Calculations on a film of YN(100) on CaS(100) with r2SCAN+rVV10 with HSE06 band edges yield a valence offset (film less substrate) of 0.90 eV and a conduction offset (film less substrate) of -1.43 eV.
Calculations on Au(111)/SiO2(001) (α-cristobalite type) with r2SCAN+rVV10 yield a spacing of 1.37 Å.
Calculations on interstitial H at the TiN(111)/4H-SiC(0001) interface (3.05×10¹⁴ cm⁻²) with HSE06 (remark: the contact is strongly strained; an idealized interface; the same calculation in r2SCAN failed its lab check on Si and Ge) yield a segregation energy (from the interior of 4H-SiC) of -2.03 eV, a segregation energy (from the interior of TiN) of -1.04 eV and a partition energy (inside TiN less inside 4H-SiC) of -0.99 eV.
With r2SCAN+rVV10, we obtain for Cu(111)/lithiophosphate-structured Li3PO4(010) (remark: this method failed a lab check: a work of adhesion's change between two substrates) a work of separation of 0.60 J/m², a work of adhesion (at most twice the metal's surface energy) of 0.60 J/m² and a contact angle of 133 degrees.
With r2SCAN+rVV10 with HSE06 band edges, we obtain for a film of RuAs2(010) on AlInN2(100) [wurtzite (11-20)] a valence offset (film less substrate) of 1.15 eV and a conduction offset (film less substrate) of -0.37 eV.
With r2SCAN with HSE06 band edges, we obtain for TiAl on CdZnTe2(001) (remark: this method failed a lab check: a barrier's change between two contacts on one III–V crystal; this method failed a lab check: a barrier's change between two nitrides or other such compounds on Si or Ge) an electron barrier of 0.71 eV and a hole barrier of 0.76 eV.
With r2SCAN+rVV10, we obtain for a Gd3BiO3(100)/SiB3(110) stack a work of separation of 2.03 J/m², a shortest distance across of 1.45 Å and an interface dipole of -1.37 eV.
Calculations on I41/amd Sn(110) on R-3c TeO3(0001) with r2SCAN+rVV10 with HSE06 band edges (remark: this method failed a lab check: a barrier's change between two metals on one substrate) yield an electron barrier of -0.30 eV and a hole barrier of 3.45 eV.